Crystal & Symmetry & Case & Theory & Result & measured \\
\hline
Sr$_{4}$PbTe$_{5}$ & #166 & - & HSE06 hybrid DFT & calculated band gap 2.35 eV & - \\
BaSr$_{2}$Ta$_{2}$Si$_{2}$N$_{8}$ & #29 & temperature: 300 & r2SCAN meta-GGA & share of the heat-carrying phonons' scattering that is by four-phonon collisions at 300 K by the Boltzmann equation in r2SCAN 22.9 %; free path beyond which half of the heat is carried at 300 K by the Boltzmann equation in r2SCAN 3.3 nm & - \\
LiTaSe$_{2}$ & #160 & - & HSE06 hybrid DFT & calculated band gap 1.08 eV & - \\
Na4Al4Si19 & P-43n & temperature: 300 & Boltzmann equation in PET-MAD, on a structure that the potential relaxed and DFT didn't & mean width of the phonons, as a share of their frequency, at 300 K by the Boltzmann equation in a learned potential 15.49 % & - \\
K$_{5}$V$_{10}$O$_{27}$F & #6 & - & r2SCAN meta-GGA & bulk modulus 37 GPa & - \\
Ho3AsSeS & P3m1 & - & r²SCAN+rVV10 & density 8.44 g/cm³; energy above competing phases 16 meV/atom; states at Fermi level 0.31 per eV per atom & - \\
ScGaTeO$_{6}$(110) & #102 & - & r2SCAN meta-GGA & surface energy 1.21 J/m2 & - \\
HfSnS$_{4}$ & #10 & - & HSE06+D3 & formation energy -1.08 eV/atom & - \\
CH$_{2}$ClF(10-3) & #4 & - & r²SCAN+rVV10 & surface energy 0.14 J/m2 & - \\
BaCd$_{2}$Zn$_{4}$ & #139 & - & r2SCAN meta-GGA & ratio of the second-greatest to the greatest of the three principal plasma energies 0.89; share of sunlight that a flat surface absorbs 30 %; transmittance of daylight through a film 10 nm thick 15 %; plasmonic quality −ε1/ε2 at 350 nm 1.40; reflectance at 350 nm 73 %; contrast of the reflectance between polarisations at 350 nm 1 points & - \\
Cu2Hg3Ga2S2Cl6 & C2/c & - & HSEsol & calculated band gap 2.53 eV & - \\
MgAl3GeN5 & P21 & (100) surface & r2SCAN meta-GGA & surface energy 2.15 J/m2 & - \\
Cs$_{3}$Nb$_{3}$MoTe$_{8}$ & #194 & - & r²SCAN+rVV10 & density 6.36 g/cm³; energy above competing phases 97 meV/atom; cohesive energy 3.96 eV/atom & - \\
Pd$_{6}$SiSb$_{2}$(11-21) & #189 & - & r2SCAN meta-GGA & surface energy 0.88 J/m2 & - \\
K$_{3}$BaMn$_{6}$Ga$_{2}$As$_{8}$ & #164 & - & r2SCAN meta-GGA & bulk modulus 43 GPa & - \\
Ba$_{4}$Pt$_{9}$Au$_{3}$ & #166 & - & r2SCAN meta-GGA & formation energy -0.66 eV/atom & - \\
GaSbTe & Pnma & - & HSE06 hybrid DFT & calculated least direct gap 0.94 eV & - \\
CuAu-I ordered InGaAs2 & P-4m2 & - & HSE06 hybrid DFT & calculated least direct gap 0.71 eV & Ga0.5In0.5As (alloy, F-43m): band gap 0.75 eV \\
TlBaAl$_{3}$O$_{6}$ & #215 & - & r2SCAN meta-GGA & formation energy -2.90 eV/atom & - \\
NaSi3As & R3m & temperature: 300 & Boltzmann equation in PET-MAD, on a structure that the potential relaxed and DFT didn't & share of the lattice thermal conductivity that is tunnelling between modes at 300 K by the Boltzmann equation in a learned potential 2.10 %; share of the heat-carrying phonons' scattering that is by four-phonon collisions at 300 K by the Boltzmann equation in a learned potential 16.6 %; free path beyond which half of the heat is carried at 300 K by the Boltzmann equation in a learned potential 18.6 nm; lattice thermal conductivity along a at 300 K by the Boltzmann equation in a learned potential 8.18 W/(m K); lattice thermal conductivity along b at 300 K by the Boltzmann equation in a learned potential 8.18 W/(m K); lattice thermal conductivity along c at 300 K by the Boltzmann equation in a learned potential 0.66 W/(m K) & - \\
SbAsS$_{3}$ & #36 & - & HSE06 hybrid DFT & calculated least direct gap 1.24 eV & - \\
Sn$_{2}$S$_{3}$ & #166 & - & r²SCAN+rVV10 & width of the clear window above the lowest plasmon 0.00 eV; width of the hyperbolic range of photon energy 0.29 eV; chroma C* 8; lightness L* 61; redness a* -1; yellowness b* -7 & - \\
YZrPd$_{6}$ & #225 & - & r2SCAN meta-GGA & formation energy -0.88 eV/atom & - \\
Cs5KTi2O7 & Pc & (0 1 1) facet & r2SCAN meta-GGA & surface energy 0.33 J/m2 & - \\